Formula & Symmetry & Case & Theory & Remark & Result \\
\hline
Al2O3 on cation-terminated In0.5Ga0.5As(001) & - & O atom (bonded to 2 Al at 1.75 to 1.91 Å and 1 Ga at 2.00 Å; 4.4 Å from the defect's centre; 2.5 Å into the amorphous Al2O3 from the interface) at an As vacancy (charge +1; 1.9 Å into the In0.5Ga0.5As from the interface) in a stack & r2SCAN ΔSCF on HSE06 geometries & atoms' shifts narrowly missed their lab check; one small model of the interface; the alloy is an ordered stand-in & O 1s BE shift vs. the same atom without the defect 0.78 eV \\
In-Ga-Zn oxide (amorphous, 2:1:2 metal atomic ratio) & - & O atom (of a hydroxyl; neighbours In at 2.08 Å (which has 4 O), In at 2.15 Å (6 O); H at 0.985 Å; 0.98 Å from the defect) at interstitial H (charge +1; as a hydroxyl; nearest metals Ga at 2.4 Å, In at 2.4 Å, In at 2.7 Å, Zn at 2.8 Å and Zn at 3.0 Å) & LAK ΔSCF on r2SCAN geometries & a learned potential made the glass; without the cell's charged background, about 0.2 eV higher per unit of positive charge & O 1s core-level binding energy shift relative to the O average in the defect-free film 1.23 eV \\
In-Ga-Zn oxide (amorphous, 1:1:2 metal atomic ratio) & - & O atom (neighbours Zn at 1.90 Å (which has 4 O), Zn at 1.92 Å (4 O), Zn at 1.97 Å (4 O), Zn at 2.05 Å (4 O)), defect-free, melt-quenched sample 5 & LAK ΔSCF on r2SCAN geometries & not checked against measurements; a learned potential made the glass & O 1s core-level binding energy shift relative to the O average in the defect-free film -0.06 eV \\
non-crystalline InGaZnO$_4$ & - & O atom (neighbours Ga at 1.89 Å (which has 4 O), Zn at 2.01 Å (4 O), Zn at 2.11 Å (4 O), In at 2.17 Å (5 O); 2.4 Å from the defect) at an O vacancy holding one H (charge +1; as H on metal; the missing O was bonded to 2 In and 1 Zn; nearest metals In at 2.1 Å, In at 2.1 Å, Zn at 2.3 Å, Ga at 2.9 Å and Zn at 3.1 Å) & r2SCAN ΔSCF & not checked against measurements; a learned potential made the glass; the structure isn't a minimum in HSE06; without the cell's charged background, about 0.2 eV higher per unit of positive charge & O 1s core-level binding energy shift relative to the O average in the defect-free film 0.64 eV \\
a-SiO$_2$-coated a-InGaZnO$_4$ & - & O atom (bonded to 1 Ga at 1.86 Å and 2 In at 2.15 to 2.34 Å; 2.8 Å from the defect's centre; 1.6 Å into the amorphous InGaZnO4 from the interface) at an O vacancy with added H (charge +1; 0.4 Å into the amorphous SiO2 from the interface) in a stack & HSE06 ΔSCF & atoms' shifts narrowly missed their lab check; one small model of the interface & O 1s BE shift vs. the same atom without the defect 0.53 eV \\
Ru(0001) surface with a 1/4 ML p(2×2) oxygen adlayer in hcp hollow sites & - & O atom (bonded to O, and to Ru of the surface) of intact adsorbed O3, surface coverage 0.99 nm⁻² & PBEsol ΔSCF on r2SCAN+rVV10 geometries & not checked against measurements; at best metastable, as a reacted form is lower & ΔE$_B$(O 1s) vs. O bonded to O in O$_3$(g), Φ of the adsorbate-free surface added -5.35 eV \\
α-cristobalite SiO$_2$(101) with 4.9 Q³ silanols/nm² & - & O atom (in C2H6O2Si; bonded to C and Si; accepting an H bond from O; one of 2 alike) of the adsorbed product of the step O-Si(nPr)(OMe)2* + H → O-Si(OMe)2* + C3H8 (earlier: Si(nPr)(OMe)3 binds at O-H and loses OMe as MeOH), surface coverage 0.61 nm⁻² & r2SCAN ΔSCF on r2SCAN+rVV10 geometries & not checked against measurements; the product may have lower forms & core-level O 1s binding-energy shift (relative to O bonded to C and Si in gaseous Si(nPr)(OMe)3) 0.63 eV; initial-state part of the O 1s shift (relative to O bonded to C and Si in gaseous Si(nPr)(OMe)3) 1.53 eV; final-state (screening) part of the O 1s shift (relative to O bonded to C and Si in gaseous Si(nPr)(OMe)3) -0.90 eV \\
In-Ga-Zn oxide (amorphous, 2:1:1 metal atomic ratio) & - & O atom (of a hydroxyl; neighbours In at 2.17 Å (which has 5 O), In at 2.29 Å (6 O), In at 2.37 Å (6 O); H at 0.986 Å; 0.99 Å from the defect) at interstitial H (charge +1; as a hydroxyl; nearest metals In at 2.5 Å, Ga at 2.7 Å, In at 2.7 Å, In at 2.8 Å and In at 3.1 Å) & r2SCAN ΔSCF & a learned potential made the glass; without the cell's charged background, about 0.2 eV higher per unit of positive charge & O 1s core-level binding energy shift relative to the O average in the defect-free film 1.71 eV \\
In-Ga-Zn oxide (amorphous, 5:1:6 metal atomic ratio) & - & O atom (neighbours Zn at 1.87 Å (which has 4 O), In at 2.03 Å (5 O), In at 2.14 Å (6 O); 2.9 Å from the defect) at an O vacancy (charge +2; the missing O was bonded to 2 In and 1 Ga; nearest metals In at 2.2 Å, Ga at 2.5 Å, Zn at 3.2 Å, Zn at 3.3 Å and In at 3.3 Å) & r2SCAN ΔSCF & not checked against measurements; a learned potential made the glass; includes a lasting rearrangement of the glass; without the cell's charged background, about 0.2 eV higher per unit of positive charge & O 1s core-level binding energy shift relative to the O average in the defect-free film -0.08 eV \\
C & Fd-3m & As on C's site next to O on C's site, charge +1, atom: O with 2 C at 1.42 Å and 1 As at 1.77 Å, part of the defect & PBEsol ΔSCF on r2SCAN geometries & such values missed their lab check & O 1s core-level shift with respect to the oxygen interstitial in the 0 charge state 2.19 eV \\
(100)-oriented orthorhombic HfO$_2$ on amorphous Al$_2$O$_3$ & - & O atom (bonded to 3 Hf at 2.03 to 2.16 Å; 5.8 Å into the orthorhombic HfO2 from the interface) in a stack & PBEsol ΔSCF on HSE06 geometries & atoms' shifts narrowly missed their lab check; one small model of the interface & shift in oxygen 1s binding energy from the average for atoms inside the orthorhombic-phase HfO$_2$ -0.19 eV; initial-state part of the O 1s shift (relative to the mean line inside the orthorhombic HfO2) -0.18 eV; final-state (screening) part of the O 1s shift (relative to the mean line inside the orthorhombic HfO2) -0.01 eV \\
a-HfO$_2$-coated a-InGaZnO$_4$ & - & O atom (bonded to 1 H at 0.97 Å and 2 In at 2.11 to 2.14 Å; bonded to the added H; 5.0 Å into the amorphous InGaZnO4 from the interface) at interstitial H (charge +1; 5.8 Å into the amorphous InGaZnO4 from the interface) in a stack & PBEsol ΔSCF on HSE06 geometries & atoms' shifts narrowly missed their lab check; one small model of the interface; includes a wider rearrangement of the stack & O 1s CLS vs. mean BE inside defect-free a-InGaZnO$_4$ 0.97 eV; O 1s binding energy shift due to initial-state effects, relative to the line averaged over the interior of the amorphous InGaZnO$_4$ before the defect is introduced 0.30 eV; final-state contribution to the O 1s core-level shift relative to the mean line inside defect-free amorphous InGaZnO$_4$ 0.67 eV \\